Computed values

Crystal  Space group  Case  Theory  Remark  Result
cubic CuCoIrTi  No. 216  on the lattice of TiIrCoAl  r²SCAN+rVV10  -  net magnetic moment 0.2 μB per atom
tetragonal Ti₂Sr₂Sb₂OF₂  No. 139  +2.25% biaxial strain in the (001) plane  r²SCAN+SOC  -  density of states within about 0.2 eV of the Fermi level 0.419 states/eV per atom; energy relative to the unstrained cell 9.074 meV/atom; mean in-plane stress, positive in tension 3.354 GPa
Ca4SbSe2Cl  I4/mmm  on the lattice of Ca4AsSe2Cl  HSE06  -  elastic constant C33 90.95 GPa; elastic constant C44 22.63 GPa; Poisson's ratio (Hill average) 0.249; longitudinal speed of sound in a polycrystal 5.023 km/s; transverse speed of sound in a polycrystal 2.904 km/s; elastic Debye temperature 322.9 K
tetragonal Pb₂Pd₂Y  No. 139  -  LDA  -  volume 22 Å³ per atom
tetragonal Pt₂RhFe₅  No. 139  +2% biaxial strain in the (001) plane  PBEsol+DMFT  -  calculated band gap 0.0 eV
monoclinic auric chloride  No. 14  +0.5% biaxial strain in the (001) plane  rev-vdW-DF2  doubtful  hole mass (harmonic mean over directions) 1.898 m_e
monoclinic Nb₂PdTe₆  No. 12  -  r²SCAN+rVV10  -  lattice constant a 13.74 Å; lattice constant b 3.575 Å; lattice constant c 11.26 Å; density 7.149 g/cm³; mean distance to the nearest neighbour 2.718 Å; β of the conventional cell 117.3 °
rhombohedral AlSrB₂O₆  No. 148  at 2 GPa  r²SCAN  -  lattice constant a 4.872 Å; lattice constant c 15.52 Å; density 3.626 g/cm³; mean distance to the nearest neighbour 1.538 Å; shortest distance from Sr to its first shell of neighbours 2.626 Å; longest distance from Sr to its first shell of neighbours 2.626 Å
PdNi5  C2/m  spins ferromagnetic  GGA-PBEsol  -  lattice constant a 10.77 Å; lattice constant b 2.537 Å; lattice constant c 5.038 Å; density 9.914 g/cm³; mean distance to the nearest neighbour 2.452 Å; β of the conventional cell 103.4 °
monoclinic HgNaSe  No. 12  -  HSE06  doubtful: it relaxed to a cell whose proportions differ from the given one's by over 8%  calculated band gap 2.2 eV
monoclinic Sn₃Pd₈  No. 12  +4.5% uniaxial strain along [100], other dimensions held  HSE06  doubtful: the average over energy may be far from the value at the Fermi level itself, and can even change the other way  density of states within about 0.4 eV of the Fermi level 0.318 states/eV per atom
Au3In2  P-3m1  +0.8% biaxial strain in the (10-10) plane  TM  -  density of states within about 0.2 eV of the Fermi level 0.277 states/eV per atom